Simulation summary

D022 TiAl3, pressurized to 4.5 GPa by PBEsol -> lattice constant a 3.769 Å, lattice constant c 8.445 Å, density 3.565 g/cm³, mean distance to the nearest neighbour 2.665 Å, shortest distance from Ti to its first shell of neighbours 2.665 Å, longest distance from Ti to its first shell of neighbours 2.830 Å [experimental value: TiAl3 (D0_22, I4/mmm) at ambient pressure: a = 3.846, c = 8.594 Å; TiAl3 (I4/mmm) at ambient pressure: density = 3.4 g/cm³]
W2Mo2Se5Te3 (space group P3m1) by PET-OMat-S+D3(BJ) (machine-learned potential) -> bulk modulus 54 GPa